MoFeB₂ (No. 62) | mBEEF (remark: doubtful: it includes the strain energy of another functional's geometry) | formation energy -0.20 eV/atom
Y₂CoNi (No. 123) | rSCAN (remark: doubtful: it includes the strain energy of another functional's geometry) | formation energy -0.26 eV/atom
Ga₃Al₅As₃Sb₅ (No. 160) | HSE06 (remark: doubtful: it includes the strain energy of another functional's geometry) | formation energy -0.35 eV/atom
Sr₃Mg₂Ag₂Bi₄ (No. 164) | r2SCAN | formation energy -0.74 eV/atom
Pb₂BeCd₃Se₆ (No. 156) | HSE06 | formation energy -0.56 eV/atom
C₉H₇Bi₃ (No. 2) | r2SCAN+D3(BJ) (remark: doubtful: it includes the strain energy of another functional's geometry) | formation energy 0.42 eV/atom
HfFe₂Sn₃ (No. 65) | PET-OMat-S (machine-learned potential) | formation energy 0.00 eV/atom
PuNi₃ (No. 221) | r2SCAN (remark: doubtful) | formation energy -0.09 eV/atom
Y2ScInN4 (C2) | r2SCAN | formation energy -1.51 eV/atom
KInSe2 (R-3m) | mBEEF | formation energy -0.93 eV/atom
CGe₈Si₃ (No. 156) | HSE06 (remark: doubtful: it includes the strain energy of another functional's geometry) | formation energy 0.28 eV/atom
Al₃Ga₂P₂As₃ (No. 8) | LDA (remark: doubtful: it includes the strain energy of another functional's geometry) | formation energy -0.45 eV/atom